B1 chromium(III) nitride(111) (top layer a half-occupied layer of N, then Cr, from the bulk band edges) was studied in DFT (r2SCAN), where its ionization energy equals 6.00 eV. monoclinic IrCoCa₂O₆(010) (P2₁/c) (top layer O, then O, pattern: 1 of 2 that end so) was studied in r2SCAN+U, where its moment within spheres of topmost atoms (Ir) equals 0.94 μB and its moment within spheres of topmost atoms (Co) equals 2.42 μB. Within r2SCAN+rVV10 with HSE06 band edges, a vacant Se site (Va_Se) in orthorhombic Ge₄TeSe₃ (Pmn2₁) (site 2a at 0 0.76 0.03) (remark: further charges may be stable; By its imaginary polar vibration the perfect crystal would distort at 0 K, and these numbers are for the undistorted form) is found to have a zero phonon line (electron capture at charge +2) of 0.45 eV, a relaxation energy (electron capture at charge +2) of 0.18 eV, a mean phonon energy (electron capture at charge +2) of 17 meV, a lower bound on the Huang Rhys factor (electron capture at charge +2) of 10.7, a classical barrier to nonradiative capture (electron capture at charge +2) of 0.10 eV and an emission peak if radiative (electron capture at charge +2) of 0.27 eV. Within hybrid DFT (HSE06), substitutional Pt complexed with substitutional Te (Pt_Si–Te_Si) in diamond cubic elemental silicon (Fd3̄m) (remark: shallow levels aren't counted) is found to have a highest stable charge of 2 e and a lowest stable charge of 0 e. triclinic Ni₈GeSi₇(011̄) (P1̄) (top layer Ni, then Si, Si and Ni) was studied in DFT (r2SCAN), where its tensile surface stress averaged over directions equals 1.9 N/m. Within DFT (r2SCAN), N incorporated on the O sublattice complexed with Sc incorporated on the Zr sublattice (N_O–Sc_Zr) in monoclinic zirconium(IV) oxide (P2₁/c) (remark: the host may rearrange around N_O–Sc_Zr(+3)) is found to have a transition level above valence band (+3/+2) of 0.84 eV. cubic SnV₃(100) (Pm3̄n) (top layer V, then V₂Sn) was studied in DFT (r2SCAN), where its work function equals 3.64 eV. Within r2SCAN+rVV10, monoclinic C₁₂H₈CoN₂O₆(001) (C2/c) (top layer C, then HN, from the bulk band edges) is found to have an ionization energy of 5.26 eV. O on Sb's site in BaAgSb (P63/mmc) was studied in r2SCAN+rVV10 with HSE06 band edges, where its transition level above valence band (0/-1) equals 0.01 eV and its transition level below conduction band (0/-1) equals 0.50 eV. Within DFT (r2SCAN), monoclinic Pd₅Ge(110) (C2/m) (top layer Pd, then Pd and Pd) is found to have a work function of 4.95 eV. Within hybrid DFT (HSE06), Mo on Mg's site in beta-MgMoO4 (C2/m) (site 4i at 0.2 0 0.36) (remark: further charges may be stable) is found to have a transition level above valence band (+4/+3) of 0.32 eV, a transition level below conduction band (+4/+3) of 4.88 eV, a transition level above valence band (+3/+2) of 1.07 eV, a transition level below conduction band (+3/+2) of 4.13 eV, a transition level above valence band (+2/+1) of 2.22 eV and a transition level below conduction band (+2/+1) of 2.98 eV. A random mixed crystal of Nb₀.₀₆₂Hf₀.₉₃₈O₂ (P2₁/c) was studied in DFT (r2SCAN), where its mean nearest neighbour distances (Hf–O) equals 2.14 Å and its mean nearest neighbour distances (Nb–O) equals 2.13 Å.